First-principles data

compound; space group; case; functional; result; experiment
ZnScO2; #166; -; DFT-r2SCAN; net magnetic moment μ 0.00 μB/atom; -
Al2MoO6; #146; -; DFT-r2SCAN; "crystal density 4.42 g/cc; signed distance to the hull of all other phases (positive above) 127 meV per atom; cohesion energy 5.97 eV/atom"; -
Cu5O4F; #4; -; DFT-r2SCAN; "largest site-resolved magnetic moment 0.62 μ_B; volume magnetization μ0M 0.00 T; magnetic energy difference ΔE = E_other − EFM (lowest-energy other order) -29 meV per magnetic atom"; -
V3BC2; Cmcm; (010) surface; DFT-r2SCAN; surface energy γ 1.33 J/m²; -
CrGeMoO6; #113; -; r2SCAN+U; "crystal density 5.73 g/cc; signed distance to the hull of all other phases (positive above) 18 meV per atom"; -
Cs2AgBi; Cmcm; -; DFT-r2SCAN; cell volume per atom 44.5 Å³ per atom; -
Sr2C3; #12; -; r2SCAN+rVV10; calculated E_gap 1.16 eV; -
Sc5Co8Sn3; #221; double counting: fixed, bands: pbesol, kelvin: 600; PBEsol+DMFT at 600 K with a fixed double counting, paramagnetic; "gap in the paramagnetic DMFT spectral function 0.0 eV; effective mass enhancement from dynamical mean-field theory 1.81; DMFT Sommerfeld coefficient Cel/T per formula unit 70.6 mJ/(mol K²); max. long-lived local moment mz (DMFT, PM phase) 0.38 μ_B; highest DMFT-calculated instantaneous local moment along the quantization axis 1.43 μ_B"; -
Cu3PdO4; #47; -; r2SCAN+U; cell volume per atom 11.2 Å³ per atom; -
MgZr2SnO6; Ibca; -; r2SCAN+rVV10; ΔEf -2.94 eV/atom; -
Bi8IrO15; P1; -; DFT-r2SCAN; cell volume per atom 16.1 Å³ per atom; -
ZrMo2O6; #58; -; DFT-r2SCAN; cell volume per atom 11.4 Å³ per atom; -
Mn7C; C2/m; -; DFT-r2SCAN; net magnetic moment μ 0.00 μB/atom; -
Ni4AgZn4Al; P4/m; -; r2SCAN+rVV10; "crystal density 8.57 g/cc; signed distance to the hull of all other phases (positive above) 31 meV per atom; cohesion energy 3.60 eV/atom; total DOS at the Fermi energy 0.43 per eV per atom"; -
BaLaMnF7; Pna21; -; r2SCAN+U; "crystal density 5.31 g/cc; signed distance to the hull of all other phases (positive above) 18 meV per atom"; -
HfTi2Se4; #58; -; r2SCAN+rVV10; cell volume per atom 20.3 Å³ per atom; -
Ag4RuO5; #15; -; DFT-r2SCAN; net magnetic moment μ 0.00 μB/atom; -
TiGeRuO6; #102; -; DFT-r2SCAN; net magnetic moment μ 0.00 μB/atom; -
tulameenite (FePt2Cu); -; (001) surface; DFT-r2SCAN; surface energy γ 1.83 J/m²; -
Sc4Zr5S9; P-6m2; -; r2SCAN+rVV10; "crystal density 4.84 g/cc; signed distance to the hull of all other phases (positive above) 19 meV per atom; total DOS at the Fermi energy 0.24 per eV per atom"; -
BaO; Amm2; -; DFT-r2SCAN; ΔEf -2.42 eV/atom; BaO (Fm-3m): formation enthalpy = -554 kJ/mol (298 K)
Hf2TiNi9; R-3m; -; DFT-r2SCAN; net magnetic moment μ 0.00 μB/atom; -
YW4B; #63; -; DFT-r2SCAN; net magnetic moment μ 0.00 μB/atom; -
GdFe3Si2; #191; -; LDA, by the generalised Bloch theorem; E(lowest collinear) − E(spin spiral) via the generalized Bloch theorem 0.0 meV per magnetic atom; -
Fr3RaPt2PbSb3; Pm; -; r2SCAN+rVV10; cell volume per atom 39.0 Å³ per atom; -
CrAuAl2; #164; -; DFT-r2SCAN; cell volume per atom 16.5 Å³ per atom; -
Fe3Co3Be2; #99; -; revTPSS; "largest site-resolved magnetic moment 2.60 μ_B; volume magnetization μ0M 1.57 T; spin polarization ratio at the Fermi energy (absolute value) 29 %; magnetic energy difference ΔE = E_other − EFM (lowest-energy other order) 21 meV per magnetic atom"; -
Cu4VSe4; #215; -; DFT-r2SCAN; K0 74 GPa; -
MgBeS2; #31; -; r2SCAN+rVV10; "crystal density 2.54 g/cc; signed distance to the hull of all other phases (positive above) 33 meV per atom; cohesion energy 4.40 eV/atom"; -
Hf4MnCo3; #229; -; r2SCAN+rVV10; "elastic shear modulus 88 GPa; elastic modulus 223 GPa"; -
HgSnS; #11; -; HSE06 with spin-orbit coupling; "HSE06 band gap reduction due to spin-orbit coupling 0.00 eV; non-SOC HSE06 bandgap 0.00 eV"; -
CaHf(BO3)2; #148; -; DFT-r2SCAN; "calculated Eg^dir 5.71 eV; calculated SOC-corrected band gap 5.69 eV"; -